We ran PET-OMat-S (machine-learned potential) on Ti2ZnN (P63/mmc) and found that its atomic volume is 13.3 A^3/atom.
When LuScCu2O2Se2 (P4mm) (-4.5% uniaxial strain along [110], other dimensions held) is calculated with SevenNet-0+D3(BJ) (machine-learned potential), the strain energy is 20.00 meV atom⁻¹ and the σ_uniaxial (tensile > 0) is -10.21 GPa.
We ran LDA on Mo2S2SeTe (P3m1) (remark: without LO-TO splitting) and found that its ω_max(Γ) is 438 cm^-1.
We ran PET-MAD-S 1.6 (machine-learned potential) on Mg2Zn4SSe5 (Cm) and found that its ΔEf is -1.10 eV per atom.
When CdMg7S5Se3 (P3m1) is calculated with GGA-PBEsol, the calculated bandgap is 2.21 eV.
When Zn6SSe2Te3 (Pmm2) is calculated with Stillinger-Weber (force field), the atomic volume is 25.2 A^3/atom.
We ran r²SCAN on MnCo4Pd4 (I4/mmm) and found that its D(E) averaged from about 0.2 eV below to about 0.2 eV above EF is 0.670 states/eV per atom, its spin polarisation of the electronic states near the Fermi level is -55.88 %, its modulus of rigidity (Hill average) is 61.46 GPa, its Young's modulus (Voigt–Reuss–Hill average) is 164.8 GPa, its C11 is 279.4 GPa and its C12 is 85.61 GPa.
We ran rVV10 on C6H8N10O10 (P-1) (+1% biaxial strain in the (001) plane, other dimensions held) and found that its average electron effective mass is 4.16 m0.
Experimentally, NiSi (Pnma) has a formation enthalpy of -89.6 kJ/mol (298 K). When nickel monosilicide (C2/c) is calculated with LAK (remark: doubtful: it includes the strain energy of another functional's geometry), the ΔEf is -0.16 eV per atom.
When Pd4AuNiSn4 (Pm) is calculated with r²SCAN+rVV10, the ΔEf is -0.34 eV per atom.
When TiPtNiGa (F-43m) is calculated with HSE, the calculated bandgap is 0.00 eV.
We ran GGA-PBEsol on PbMn2Cl6 (P-31m) (-1% uniaxial strain along [0001]) and found that its highest spin magnetic moment among all atomic sites is 4.400 μB, its spin-orbit-induced magnetic anisotropy energy (positive for an easy axis) is -0.040 meV atom⁻¹, its Ku is -0.257 MJ/m³, its μ_orb of the most magnetic element is 0.005 μB, its strain energy is 0.255 meV atom⁻¹ and its σ_uniaxial (tensile > 0) is -0.268 GPa.
We ran GGA-PBEsol on PtPd2Ni4 (R3m) (no spin) and found that its D(E) averaged from about 0.4 eV below to about 0.4 eV above EF is 2.167 states/eV per atom and its E − E(FM start) is 65.88 meV per Ni atom.
When C6H6IP (P21/m) (-0.8% uniaxial strain along [010]) is calculated with HSE06+D3, the calculated bandgap is 3.59 eV.
When TaSn3S2Se6 (P2/m) is calculated with HSE, the D(E) averaged from about 0.4 eV below to about 0.4 eV above EF is 0.128 states/eV per atom.
When Mo3Ru3AgAl (Pmm2) is calculated with SOGGA, the D(E) averaged from about 0.2 eV below to about 0.2 eV above EF is 0.952 states/eV per atom.